bixbyite In2O3 (Ia-3), vacancy of In, charge +1, spin 1, on the In site with 6 O at a mean 2.19 Å, about C1 symmetry, nucleus: O with 3 In at 2.17 to 2.29 Å, with the most spin by r2SCAN on HSE06 geometries (remark: a lower, rearranged state exists; the state is in doubt) → CQ(¹⁷O) -11.8 MHz, N↑ − N↓ in the atom's Voronoi cell 0.770 electrons